{"formula": "ScBi2S4Br", "sg": "C2/m, no. 12", "xc": "r²SCAN", "calculated band gap [eV]": 2.16}